LaPd$_4$Ag$_2$ (I4/mmm), V$_\text{Ag}^{0}$, 28-atom cell, chemical potentials of the pure elements; r²SCAN; E$_{form}$ 1.49 eV
TiHf2NbC4 (R3m), neutral Hf-on-Nb antisite, 32-atom cell, from the pure elements; r²SCAN+SOC (remark: doubtful: it includes the strain energy of another functional's geometry); E$_{form}$ -0.78 eV
BSiPN$_4$ (R3), Si$_\text{P}^{0}$, 49-atom cell, chemical potentials of the pure elements; PBEsol; E$_{form}$ 0.54 eV
Hf2Pd (Fd-3m), neutral Pd vacancy, 24-atom cell, Pd-rich; PET-MAD-S 1.6 (machine-learned potential); E$_{form}$ 2.87 eV
Ga$_2$B$_3$P$_5$ (Imm2), V$_\text{P}^{0}$ (next to 3 B), 30-atom cell, chemical potentials of the pure elements; r²SCAN+D3(BJ); E$_{form}$ 3.33 eV
Ir$_2$RhPt (P4/mmm), Rh$_\text{Ir}^{0}$, 32-atom cell, chemical potentials of the pure elements; MACE-MPA-0 (machine-learned potential); E$_{form}$ -0.16 eV
Sr$_2$Pd$_4$P$_3$Sb (P$\bar{4}$m2), V$_\text{Pd}^{0}$ (site 3 of 3), 30-atom cell, chemical potentials of the pure elements; PBEsol; E$_{form}$ 0.84 eV
Hf$_6$RuGa$_2$ (P$\bar{6}$2m), Hf$_\text{Ga}^{0}$, 27-atom cell, chemical potentials of the pure elements; r²SCAN; E$_{form}$ 1.60 eV
TiCo$_4$Al$_5$ (P4/mmm), Ti$_\text{Co}^{0}$ (site 2 of 2), 40-atom cell, chemical potentials of the pure elements; SevenNet-l3i5 (machine-learned potential); E$_{form}$ 1.39 eV
CaAuZn$_3$ (C2/c), V$_\text{Ca}^{0}$, 30-atom cell, chemical potentials of the pure elements; r²SCAN; E$_{form}$ 2.83 eV
Sc$_2$In$_3$ (P4/m), V$_\text{In}^{0}$ (next to 8 In and 4 Sc), 30-atom supercell, Sc-rich conditions; PBEsol; E$_{form}$ 0.22 eV
Ta$_4$IrCo (P4/mcc), V$_\text{Co}^{0}$, 24-atom cell, chemical potentials of the pure elements; N12 (remark: doubtful: it includes the strain energy of another functional's geometry); E$_{form}$ 2.98 eV
In$_2$Al$_2$AsSb$_3$ (Cm), As$_\text{Al}^{0}$ (site 2 of 4), 48-atom cell, chemical potentials of the pure elements; HSE06 (remark: doubtful: it includes the strain energy of another functional's geometry); E$_{form}$ 1.75 eV
In$_7$AlP$_8$ (Fmm2), V$_\text{In}^{0}$ (site 3 of 3), 32-atom cell, chemical potentials of the pure elements; r²SCAN (remark: doubtful); E$_{form}$ 4.78 eV
Ti$_3$IrO (I4/mcm), V$_\text{Ti}^{0}$ (14-fold site), 30-atom cell, chemical potentials of the pure elements; optPBE-vdW (remark: doubtful: it includes the strain energy of another functional's geometry); E$_{form}$ 1.66 eV
RbMg$_4$Sb$_3$ (P4/mmm), V$_\text{Rb}^{0}$, 32-atom cell, chemical potentials of the pure elements; MACE-MPA-0 (machine-learned potential); E$_{form}$ 1.58 eV